DFT results

DFT (PBEsol) gives the (110) surface of NbCoPb (space group F-43m) (4.2 Å film) an E_vac − E_F of 4.22 eV.